InGaZnO4 in the amorphous state, O atom (bonded to 3 Ga; 3.28 Å from the defect) at interstitial H (charge -1; as a hydroxyl; nearest metals In at 2.6 Å, Zn at 2.6 Å, Ga at 2.7 Å, Ga at 2.8 Å and In at 3.0 Å)
functional: HSE06 on r²SCAN geometries
remark: such values missed their lab check; a learned potential made the glass; metals trap two of the electrons, and in HSE06 such forms are almost never as stable as charge +1; includes a lasting rearrangement of the glass
quadrupole coupling C_Q of ¹⁷O: 4.42 MHz